Calculated properties

RPBE on r2SCAN geometries predicts that Cu on Co's site in CoSi2 (Fm-3m) (rich limits set by the pure elements or spontaneous vacancies, ignoring other compounds) (remark: not checked against measurements) has a solution energy of Cu under Co-rich conditions, relative to bulk Cu of 1.27 eV and a solution energy of Cu under Si-rich conditions, relative to bulk Cu of 0.03 eV.
PBEsol on rescaled r2SCAN geometries predicts that the bound vacancy–carbon pair in ruthenium (Ru) (P6$_3$/mmc) (C neighboring 5 Ru, incl. vacancy formation, μ_C from CH$_4$ with H$_2$ as product) (remark: not checked against measurements) has a solution energy E$_{sol}$ excluding zero-point energy of 4.95 eV and a solution energy with zero-point vibrational energy (ZPVE) evaluated at the r2SCAN level of 4.40 eV.
r2SCAN meta-GGA predicts that an Sc-atom interstitial in amorphous SiCN:H film material with hydrogen concentration of 39 at.% (q = +3, midgap Fermi level, mean over the most stable site in each supercell) (remark: not checked against measurements; the glass is a bond-switching model; the glass settled further in some cells) has a solution energy with respect to elemental bulk Sc of 3.09 eV and a solution energy relative to a free scandium atom of -0.92 eV.
r2SCAN+rVV10 on r2SCAN geometries predicts that amorphous Al$_2$SiO$_5$ with one added Al atom (q = +3, midgap Fermi level, mean over the most stable site in each supercell) (remark: not checked against measurements; a learned potential made the glass) has a solution energy with respect to elemental bulk Al of -1.34 eV and a solution energy relative to a free aluminum atom of -5.08 eV.